Zr3SSeTe4 in P3m1 was studied in r2SCAN+rVV10 (remark: without LO-TO splitting), where its highest Γ-point phonon frequency equals 283 cm^-1.